{"compound": "gaseous P(NCO)3", "system": "name: tris(isocyanato)phosphine", "method": "ωB97M-V without VV10//ωB97X-D3(BJ)", "remark": "not checked against measurements", "mean static electronic polarizability [Å³]": 13.7}
{"compound": "structurally rearranged OH-functionalized amorphous Al2O3 surface following OH-to-F ligand exchange at 1.8 nm⁻²", "system": "periodic surface cell, 1.11 nm² in area", "method": "r2SCAN+rVV10", "remark": "one patch of a glass that a learned potential made", "highest occupied level of the slab's upper half (relative to vacuum) [eV]": -6.40, "lowest unoccupied level of the slab's upper half (relative to vacuum) [eV]": -2.15}
{"compound": "an O vacancy with added 2 H near the interface of amorphous Al2O3 on amorphous InGa3Zn2O8", "system": "1.2 Å into the amorphous Al2O3 from interface 1", "method": "TASK", "remark": "one site in one model; one charge is only metastable; the glass itself may hold the carrier; includes a wider rearrangement of the stack; the same calculation in HSE06 missed its lab check", "transition level above valence band of amorphous InGa3Zn2O8 (+2/0) [eV]": 2.96}
{"compound": "alpha-quartz SiO2", "system": "Si-site P", "method": "r2SCAN", "Bader charge of the P atom (defect charge +1) [e]": 3.98, "Bader charge of the P atom (defect charge -1) [e]": 2.42}
{"compound": "isolated Co adatom on Ru(0001)", "method": "transition-state theory on PBEsol with r2SCAN+rVV10's prefactor", "remark": "the same calculation in r2SCAN+rVV10 missed its lab check on barriers", "rate per path of hopping in the easiest direction (25 °C) [s⁻¹]": 1.1e+07, "rate per path of hopping in the easiest direction (100 °C) [s⁻¹]": 1.4e+08, "rate per path of hopping in the easiest direction (250 °C) [s⁻¹]": 2.3e+09, "rate per path of hopping in the easiest direction (400 °C) [s⁻¹]": 1.1e+10}
{"compound": "InGaZnO4", "space_group": "P2/m", "system": "Ga-site Os, Ga and Zn ordered in rows, charge +2, spin 1/2, about Cs symmetry, nucleus: O with 1 Ga at 1.93 Å, 2 Zn at 2.05 Å and 1 Os at 2.06 Å, 2.06 Å from the atom with the most spin", "method": "HSE06", "principal ¹⁷O hyperfine value (smallest in size) [MHz]": -4.96, "principal ¹⁷O hyperfine value (middle in size) [MHz]": 5.06, "principal ¹⁷O hyperfine value (largest in size) [MHz]": 6.78, "core-polarization part of the isotropic ¹⁷O hyperfine coupling [MHz]": 1.36}
{"compound": "amorphous oxide with a metal composition of In:Ga:Zn = 3:1:2", "system": "In atom (bonded to 4 O and 1 H; to 5 O without the defect; 2.02 Å from the defect) at an O vacancy holding one H (charge +1; as H on metal; the missing O was bonded to 3 In and 1 Zn; nearest metals Zn at 1.8 Å, In at 2.1 Å, In at 2.5 Å, In at 2.6 Å and Zn at 3.6 Å)", "method": "r2SCAN", "remark": "such values missed their lab check, which had only other elements; a learned potential made the glass", "quadrupole coupling C_Q of ¹¹⁵In [MHz]": 141, "field-gradient asymmetry η": 0.68}
{"compound": "polar orthorhombic (Pca21) Hf0.5Zr0.5O2", "system": "(001) film at +3% biaxial strain, one quasi-random Hf16Zr16O64 cell", "method": "PBEsol", "remark": "not checked against measurements", "lattice constant a [Å]": 5.400, "lattice constant b [Å]": 5.185, "lattice constant c [Å]": 4.972}
{"compound": "bare GaAs(110)", "system": "C atom (bonded to 3 H and Si; one of 3 alike) of intact adsorbed SiMe3(NMe2), coverage 0.74 per nm²", "method": "PBEsol ΔSCF on r2SCAN+rVV10 geometries", "remark": "not checked against measurements", "core-level C 1s binding-energy shift (relative to C bonded to 3 H and Si in gaseous SiMe3(NMe2)) [eV]": -0.19}
{"compound": "La in place of Hf paired with a vacancy of O at the 180° domain wall on (010) in polar orthorhombic (Pca21) Hf0.5Zr0.5O2", "system": "with the tetragonal pattern reversed and the polar layers in register, which is locally Pbca, cations ordered in planes that alternate along c, charge +1, defect at (0, 0, 0) and (0.25, -0.25, 0.25) of the non-polar parent's cell, 3-fold O site, one defect per 53 Å² of wall, wall moving with oxygen crossing the cation plane", "method": "PBEsol on r2SCAN+rVV10 geometries", "remark": "not checked against measurements; the defect's form is only metastable; uncorrected for its images' field, which can attract the wall", "barrier for the wall to step through the defect (easier direction) [eV]": 0.694, "barrier for the wall to step through the defect (harder direction) [eV]": 0.872, "highest overall climb for the wall to pass the defect (easier direction) [eV]": 0.889, "highest overall climb for the wall to pass the defect (harder direction) [eV]": 0.956}
{"compound": "free-standing (-101) slab of monoclinic (P21/c) Hf0.5Zr0.5O2 with 8 cation layers", "system": "alternating Hf and Zr planes, -3% biaxial strain, clean surfaces", "method": "one-shot HSE06 on r2SCAN+rVV10 orbitals and geometries", "remark": "this method missed its lab check; the k-mesh can miss a band edge", "ionisation energy (from the bulk band edge, mean of both faces) [eV]": 7.60}
{"compound": "NiAl", "space_group": "Pm-3m", "system": "vacancy-mediated Hf diffusion, on the Al sublattice, in a pair with one Al vacancy", "method": "optB86b-vdW on r2SCAN geometries", "remark": "the same calculation in r2SCAN missed its lab check; an upper bound", "activation energy of diffusion at a fixed vacancy concentration [eV]": 1.53}
{"compound": "gaseous Ni(dmamp)⁻", "system": "triplet, anion of: (1-dimethylamino-2-methyl-2-propoxo)nickel", "method": "PBE0-D3(BJ)//ωB97X-D3(BJ)", "remark": "the singlet is spin-contaminated, so the true gap is probably about twice this; a ground state's spin is unsure", "electronic energy of the singlet relative to the triplet [eV]": 0.18}
{"compound": "electron-induced loss of a singly charged oxygen cation from gas-phase GaO2 leaving neutral GaO and 2 free electrons", "method": "CCSD(T)//ωB97X-D3(BJ)", "remark": "not checked against measurements", "thermochemical threshold energy at 0 K [eV]": 16.57}
{"compound": "stepped Rh(211) with one Rh atom at a depth of 2.2 Å replaced by Sb", "method": "r2SCAN+rVV10 on rescaled rev-vdW-DF2 geometries", "remark": "the same calculation in rev-vdW-DF2 missed its lab check on pure metals; the slab may have a lower magnetic state", "substitution energy (Sb taken from gaseous SbH3 minus 3/2 H2, Rh returned to solid Rh) [eV]": -2.11, "segregation energy (from the like site 4.5 Å deep, negative if this site is favored) [eV]": -0.45}
{"compound": "CO on the Al/Ir-terminated (110) surface of IrAl", "method": "rev-vdW-DF2", "shortest bond from adsorbate C to surface Ir [Å]": 1.86, "C-O bond length within the adsorbate [Å]": 1.16}
{"compound": "CCC(ads) → C2(ads) + C(ads) on Mo(110)", "method": "rev-vdW-DF2", "remark": "this method missed its lab check", "activation barrier from the adsorbed reactant [eV]": 0.87}
{"compound": "encounter complex for gas-phase conversion of Ga(CH3)3 and AlH(CH3)2 into GaH(CH3)2 and Al(CH3)3 by ligand exchange", "system": "singlet state", "method": "PBE0-D3(BJ)//ωB97X-D3(BJ)", "remark": "not checked against measurements", "enthalpy at 298 K relative to the separated reactants [kJ/mol]": -67.7}
{"compound": "conversion of ZnCl* + H* to Zn* + HCl* over the tungsten (110) surface", "method": "harmonic transition-state theory on RPBE//rev-vdW-DF2", "remark": "no saddle was found on the path", "log10 of the forward rate constant in s⁻¹ (200 °C, per site at unit coverages)": -4.7, "log10 of the forward rate constant in s⁻¹ (300 °C, per site at unit coverages)": -1.3, "log10 of the forward rate constant in s⁻¹ (400 °C, per site at unit coverages)": 1.2, "log10 of the backward rate constant in s⁻¹ (300 °C, per site at unit coverages)": 13.1}
{"compound": "aluminum and silicon co-doped monoclinic Hf0.5Zr0.5O2 (P21/c) on 12.5% and 6.25% of cation sites respectively, with 3.12% of O sites vacant for charge compensation", "system": "zero stress, one Hf13Zr13Al4Si2O62 special quasirandom structure (SQS)", "method": "HSE06 on r2SCAN+rVV10 geometries", "remark": "not checked against measurements; the polar phase is strongly distorted", "highest filled level relative to the polar Pca21 phase's (aligned at the anions) [eV]": 0.01, "lowest empty level relative to the polar Pca21 phase's (aligned at the anions) [eV]": 0.70}
{"compound": "BaSnO3 in its perovskite form", "system": "(110) film at +2% biaxial strain, space group Cmmm", "method": "r2SCAN+rVV10", "remark": "not checked against measurements", "share of O in the valence band edge": 0.99, "share of Sn in the conduction band edge": 0.71, "share of O in the conduction band edge": 0.29}
{"compound": "the reaction AlCl3F* → AlCl3* + F* on Al/Rh-terminated RhAl(110)", "method": "harmonic transition-state theory on rev-vdW-DF2", "remark": "this method missed its lab check on barriers; only an estimate, as no saddle converged", "log10 of the forward rate constant in s⁻¹ (200 °C)": -0.4, "log10 of the forward rate constant in s⁻¹ (300 °C)": 1.9, "log10 of the forward rate constant in s⁻¹ (400 °C)": 3.5, "log10 of the backward rate constant in s⁻¹ (300 °C, per site at unit coverages)": 5.0}
{"compound": "a-Si3N4 surface bearing 4.3 NH2 groups and 4.3 NH groups per nm²", "system": "reaction Ru(chd)(CO)3 → Ru(chd)(CO)2* + CO (Ru(chd)(CO)3 = tricarbonyl(1,3-cyclohexadiene)ruthenium) at a full inhibitor layer of acetic acid (bound by AcOH + NH2* → C2H3O2* + NH3; 4.3 per nm²), less one molecule per cell,, cell footprint 1.16 nm², gas pressure set to 10 Pa", "method": "transition-state theory on ωB97M-V//r2SCAN+rVV10", "remark": "not checked against measurements; its edge-sharing tetrahedra may be unusually reactive; one patch of a glass that a learned potential made; the slab has a lower form; with estimated vibrations", "Arrhenius activation energy of desorption of the gaseous product (250 °C) [eV]": 0.24, "log10 of the rate constant of desorption of the gaseous product in s⁻¹ (250 °C)": 11.7}
{"compound": "surface Zr vacancy on Zr-terminated Zr2Si(110) (CuAl2 structure)", "system": "non-reconstructed surface, lowest-γ termination", "method": "PBEsol", "remark": "not checked against measurements; this ideal face wouldn't be stable in equilibrium", "effective formation energy (against the bulk, stoichiometric crystal at 300 °C) [eV]": 0.82}
{"compound": "CH2CO* on Co(0001)", "method": "detailed balance with unit sticking on optB88-vdW//rev-vdW-DF2", "remark": "the same calculation in rev-vdW-DF2 missed its lab check on binding energies", "log10 of the desorption rate constant in s⁻¹ (200 °C)": 3.6, "log10 of the desorption rate constant in s⁻¹ (300 °C)": 6.0, "log10 of the desorption rate constant in s⁻¹ (400 °C)": 7.6}
{"compound": "reaction Ni(EtCp)* → Ni(cyclo[C(CHCH3)CHCHCHCH])* + H* on Ni(111)", "method": "rev-vdW-DF2", "remark": "this method puts whole depositions too far uphill", "reaction energy (each species adsorbed separately) [eV]": -0.07}
{"compound": "the gas-phase dissociative ionization e⁻ + TeMe(SiH3) → Te(SiH3) + CH3⁺ + 2 e⁻", "method": "r2SCAN-D4//ωB97X-D3(BJ)", "remark": "not checked against measurements", "thermochemical threshold energy at 0 K [eV]": 12.16}
{"compound": "SiHF(SiH3)2 + H2O2 reaction yielding H2O + SiF(OH)(SiH3)2 in water", "system": "pure water as a continuum only, non-dissociated solutes at 1 mol/L", "method": "DLPNO-CCSD(T)/CBS//B3LYP-D4 plus ωB97M-V/SMD solvation", "remark": "checked against only a few measurements", "Gibbs energy of reaction at 25 °C [kJ/mol]": -443.4}
{"compound": "AlHCl2(ads) → AlHCl(ads) + Cl(ads) on Al-terminated Al3Ta(110)", "method": "r2SCAN+rVV10//rev-vdW-DF2", "remark": "the same calculation in rev-vdW-DF2 missed its lab check; the top lies below the separated reactants or products", "activation barrier from the adsorbed reactant [eV]": 0.60, "energy of the transition state relative to the gas-phase reactant [eV]": -1.78}
{"compound": "a-HfO2 (6.7 OH/nm²)", "system": "reaction Hf(NMe2)4 → HfC8H24N4(H)* (in which the surface's O-H bond parts, with what it took from the surface in brackets; Hf(NMe2)4 = tetrakis(dimethylamido)hafnium) at a full inhibitor layer of CF3COOH (bound by CF3COOH + OH* → C2O2F3* + H2O; 4.2 per nm²), less one molecule per cell,, 1.19 nm² of surface per supercell", "method": "rev-vdW-DF2//r2SCAN+rVV10", "remark": "not checked against measurements; from a constrained structure, not a true saddle; one patch of a glass that a learned potential made", "transition-state energy (relative to the separated reactants) [eV]": -0.53, "activation barrier (from the adsorbed state) [eV]": 0.18, "shift of the transition-state energy by the inhibitor (inhibited less uninhibited surface, each at its best site) [eV]": 1.34}
{"compound": "polar orthorhombic (Pca21) HfO2 with Al on 12.5% of the cation sites and F on 6.25% of the anion sites", "system": "zero stress, one Hf28Al4O60F4 special quasirandom structure (SQS)", "method": "r2SCAN", "remark": "not checked against measurements; a more distorted form of the stress-free polar phase is lower; uncertain, as one strain is very soft", "Hill bulk modulus [GPa]": 159, "Hill shear modulus [GPa]": 87}
{"compound": "isolated neutral Nb–Ru atom pair", "system": "lowest electronic state found, interaction energy divided by the bare nuclear Coulomb repulsion", "method": "scalar-relativistic r2SCAN", "remark": "not checked against measurements", "screening function (0.3 Å apart)": 0.124, "screening function (0.35 Å apart)": 0.0984, "screening function (0.4 Å apart)": 0.0794, "screening function (0.45 Å apart)": 0.0626, "screening function (0.5 Å apart)": 0.0503, "screening function (0.6 Å apart)": 0.0341}